1. La5SnTe4 (I4/m), (100) surface, 10.2 Å film: r2SCAN+SOC (remark: doubtful) density of electronic states g(E) within roughly 0.2 eV on either side of the Fermi level 0.502 states/eV per atom
2. MgCd2SeTe2 (P3m1), Cl-for-Te substitution (site 4 of 4), 1 of 12 replaced: r²SCAN (remark: doubtful: the k-mesh, or the interpolation on it, may be too coarse) average distance from the dopant site to its 4 nearest neighbors 2.783 Å, atomic volume change ΔΩ/Ω_0 -0.216 %